Simulation summary

BaTi4P6O24 (10-14) surface in R-3, #148, Ti2O4-terminated, with O beneath by r2SCAN -> outward relaxation of surface O atoms relative to the slab center 0.15 Å
Ru2CaGe2 (101) surface in I4/mmm, #139, terminated by a half-occupied layer of Ca, with Ru beneath by r2SCAN -> outward relaxation of surface Ca atoms relative to the slab center -0.33 Å
RuMg2Er2 (001) surface in I4/mmm, #139, Mg-terminated, with Er beneath by r2SCAN -> outward relaxation of surface Mg atoms relative to the slab center -0.04 Å
Ca4Ni3(CN)2C in C2/m, (010) surface, ending in Ca4Ni3(CN)2C over Ca4Ni3(CN)2C by r2SCAN -> outward relaxation of surface C atoms relative to the slab center -0.09 Å, outward relaxation of surface N atoms relative to the slab center -0.26 Å
AgAlTeSe in Cc, (010) surface, ending in AgTe over AlSe by r2SCAN+rVV10 -> outward relaxation of surface Ag atoms relative to the slab center -0.70 Å, outward relaxation of surface Te atoms relative to the slab center 0.53 Å
Ca3Al2TiO8 in P21, (100) surface, ending in half a plane of O over 2 O by r2SCAN -> outward relaxation of surface O atoms relative to the slab center -0.35 Å
ordered Mg0.4Cd0.6Te0.2S0.8 (001) surface in I-4m2, #119, terminated by a half-occupied layer of Te, with Cd beneath by r2SCAN+rVV10 -> outward relaxation of surface Te atoms relative to the slab center 0.26 Å
Pd2LuSi2 (001) surface in I4/mmm, #139, terminated by a half-occupied layer of Lu, with Si beneath by r2SCAN -> outward relaxation of surface Lu atoms relative to the slab center -0.37 Å
RhNi4Nb (100) surface in F-43m, #216, terminated by a half-occupied layer of Rh, with 2 Ni beneath by r2SCAN -> outward relaxation of surface Rh atoms relative to the slab center -0.32 Å
CaNi3 in R-3m, (10-11) surface, ending in half a plane of Ca over Ni by r2SCAN -> outward relaxation of surface Ca atoms relative to the slab center -0.14 Å
CdN4H12B6O10 (010) surface in Fdd2, #43, H-terminated, with N beneath by r2SCAN+rVV10 -> outward relaxation of surface H atoms relative to the slab center -0.18 Å
Ga2Sr3As4 (10-1) surface in C2/c, #15, Ga-terminated, with As beneath by r2SCAN+rVV10 -> outward relaxation of surface Ga atoms relative to the slab center -0.72 Å
Ag3F4 (10-10) surface in P63/m, #176, Ag-terminated, with F beneath by r2SCAN -> outward relaxation of surface Ag atoms relative to the slab center -0.04 Å
Cu2Y3 (010) surface in Cmmm, #65, terminated by a half-occupied layer of Y, with Y and Cu beneath by r2SCAN -> outward relaxation of surface Y atoms relative to the slab center -0.16 Å
ordered AgBSe0.5S1.5 (20-1) surface in C2, #5, terminated by a half-occupied layer of Se, with B beneath by r2SCAN -> outward relaxation of surface Se atoms relative to the slab center -0.16 Å
C14H18O12S2Zn (10-1) surface in P-1, #2, terminated by O (out of CH2O2S), with H2O (out of H4O), 2 H (out of H4O), CH2OS (out of CH2O2S) and C beneath by r2SCAN+rVV10 -> outward relaxation of surface O atoms relative to the slab center 0.01 Å
InGeTaS5 in P-1, (1-11) surface, ending in S over 2 S by r2SCAN -> outward relaxation of surface S atoms relative to the slab center 0.03 Å
Sr4Ir6O19 in I23, (100) surface, ending in 2 O over IrO2 by r2SCAN -> outward relaxation of surface O atoms relative to the slab center -0.10 Å
wurtzstannite CdCu2GeS4 (010) surface, terminated by 2 S, with 2 Cu beneath by r2SCAN -> outward relaxation of surface S atoms relative to the slab center 0.04 Å
In2Ba3O5Cl2 (001) surface in I4/mmm, #139, Cl-terminated, with Ba beneath by r2SCAN -> outward relaxation of surface Cl atoms relative to the slab center 0.00 Å
Zn3LaCa (110) surface in Cmcm, #63, La-terminated, with Ca beneath by r2SCAN -> outward relaxation of surface La atoms relative to the slab center -0.27 Å
AgMg2AlS4 in I-42m, (001) surface, ending in half a plane of Mg over 2 S by r2SCAN -> outward relaxation of surface Mg atoms relative to the slab center -1.92 Å
V3ZnO8 (110) surface in Iba2, #45, O-terminated, with O and 2 O beneath by r2SCAN+U -> outward relaxation of surface O atoms relative to the slab center -0.17 Å
SnGa3Zn4Sr2 (112) surface in P-4m2, #115, Ga-terminated, with Zn beneath by r2SCAN -> outward relaxation of surface Ga atoms relative to the slab center -0.21 Å